[PBEsol ΔSCF on r2SCAN+rVV10 geometries] pristine (010) facet of β-phase Ga₂O₃, surface Ga atom (bonded to 5 O; 1.7 Å below the adsorbate-free surface's top heavy atom) beside intact adsorbed hexafluoroacetylacetone (enol), adsorbate coverage of 0.73 per nm² (remark: its lab check passed, but had no case like this; the surface is metastable, as it has a lower form; its calibration, in a metal, may not carry over; at best metastable, as a reacted form is lower; a bond of the surface opens): Ga 2p3/2 binding energy (referenced to the vacuum level of the adsorbate-free surface, calibrated to one measured line) = 1122.92 eV